Calculated properties

## Fe₂MgCu₃O₈ (space group #166)
r2SCAN+U results
on-site magnetic moment m_Cu: -0.84 μB
on-site magnetic moment m_Fe: 3.71 μB